{"compound": "K3NdSm2S6", "space_group": "C2/m", "method": "HSE06 hybrid DFT", "remark": "4f levels left out", "calculated smallest direct band-gap energy Eg,dir [eV]": 3.48}
{"compound": "CaFeV(P2O7)2", "space_group": "P1", "method": "HSE06 hybrid DFT", "calculated smallest direct band-gap energy Eg,dir [eV]": 1.82}